formula	space group	case	expt.	theory	remark	result
PbZrO3	No. 148	temp. 300 K	-	r2SCAN+rVV10	-	frequency at which the normalised accumulated lattice thermal conductivity for 100 nm crystallites reaches 50% 51 1/cm; frequency at which the normalised accumulated lattice thermal conductivity for 100 nm crystallites reaches 90% 249 1/cm
BiGaAlSe4	No. 126	temp. 300 K	-	r2SCAN+rVV10	-	median free path of the heat carriers 77 nm; median speed of heat-carrying phonons 1.7 km/s; median τ of heat-carrying phonons 47 ps
ilmenite-type MgSiO3	-	temp. 300 K	MgSiO3 (enstatite, Pbca): thermal conductivity = 4.34 W/(m K) (293 K)	r²SCAN	-	lattice thermal conductivity along the a axis 28 W/(m K); phonon thermal conductivity along b 28 W/(m K); κ_lat (c axis) 20 W/(m K)
ZnTiN2	I-42d	electrons	-	HSE06 + spin-orbit coupling	-	Seebeck coefficient at 300 K and a carrier concentration of 1e+18 cm⁻³ -443 μV K⁻¹; Seebeck coefficient at 300 K and a carrier concentration of 1e+19 cm⁻³ -250 μV K⁻¹; Seebeck coefficient at 300 K and a carrier concentration of 1e+20 cm⁻³ -89 μV K⁻¹; Seebeck coefficient at 300 K and a carrier concentration of 1e+21 cm⁻³ -21 μV K⁻¹
Ca3Ga2N4	No. 12	-	-	r²SCAN	without LO-TO splitting	highest Γ-point phonon frequency 653 1/cm
LiZnPS4	No. 82	temp. 300 K	-	r²SCAN	-	cubic anharmonic force as a percentage of the harmonic force at classical thermal displacements 17; four-phonon scattering as a percentage of all scattering of heat-carrying phonons 13; coherence contribution to lattice thermal conductivity in percent 2
Sr3In(BO3)3	R-3	electrons	-	HSE06 + spin-orbit coupling	-	Seebeck coefficient at 600 K and a carrier concentration of 1e+18 cm⁻³ -514 μV K⁻¹; Seebeck coefficient at 600 K and a carrier concentration of 1e+19 cm⁻³ -318 μV K⁻¹; Seebeck coefficient at 600 K and a carrier concentration of 1e+20 cm⁻³ -140 μV K⁻¹; Seebeck coefficient at 600 K and a carrier concentration of 1e+21 cm⁻³ -31 μV K⁻¹
InGeIrO6	No. 163	temp. 300 K	-	r²SCAN	-	median free path of the heat carriers 65 nm; median speed of heat-carrying phonons 2.9 km/s; median τ of heat-carrying phonons 21 ps
ThNI	No. 129	temp. 300 K	-	r2SCAN+rVV10	-	median group velocity of heat-carrying phonons along the direction of lowest thermal conductivity 0.66 km/s; median τph (heat carriers, lowest-κ direction) 19 ps
TcCl4	No. 61	-	-	r2SCAN+rVV10	-	maximum phonon frequency 410 1/cm; average phonon frequency 196 1/cm; θD (from mean phonon frequency) 375 K; maximum phonon gap 50 1/cm; E_ZPE 36.4 meV atom⁻¹; specific heat at constant volume at 298 K 0.474 J/g·K
NaGdMgWO6	P21	at 600 K	-	r²SCAN	-	grain-interior phonon thermal conductivity parallel to a at 100 nm grain size 1.9 W/(m K); κL along b in a single 100 nm grain 2.0 W/(m K); single-grain lattice thermal conductivity κl (c axis, 100 nm grain) 1.7 W/(m K)
LiAgMnI4	No. 82	-	-	r2SCAN+U+rVV10	-	specific heat at constant volume at 298 K 0.248 J/g·K
KYSiS4	No. 4	-	-	r²SCAN	signs depend on the cell's orientation	r22 (electronic contribution) -0.95 pm/V; r32 (electronic contribution) 0.52 pm/V; r52 (electronic contribution) -0.11 pm/V; r12 (electronic contribution) 0.27 pm/V; r43 (electronic contribution) 0.42 pm/V; r61 (electronic contribution) 0.29 pm/V
Sr(NO3)2	Pa-3	holes	-	HSE06 + spin-orbit coupling	The holes are so heavy that they may hop rather than move in bands, which the calculation assumes	Seebeck coefficient at 900 K and a carrier concentration of 1e+18 cm⁻³ 862 μV K⁻¹; Seebeck coefficient at 900 K and a carrier concentration of 1e+19 cm⁻³ 664 μV K⁻¹; Seebeck coefficient at 900 K and a carrier concentration of 1e+20 cm⁻³ 465 μV K⁻¹; Seebeck coefficient at 900 K and a carrier concentration of 1e+21 cm⁻³ 266 μV K⁻¹
Fe2InSnO6	No. 1	temp. 300 K	-	r2SCAN+U	-	median free path of the heat carriers 65 nm; median speed of heat-carrying phonons 3.2 km/s; median τ of heat-carrying phonons 15 ps
SrGa2S4	No. 70	temp. 600 K	-	r²SCAN	-	wavenumber below which vibrational modes carry 50% of the heat current 34 1/cm; wavenumber below which vibrational modes carry 90% of the heat current 71 1/cm